Calculated properties

crystal; symmetry; functional; InGaN2–InAlN2 mixing energy (Pm endmembers as reference) [meV per atom]
In2AlGaN4; Pm; SevenNet-0 (machine-learned potential); -0.489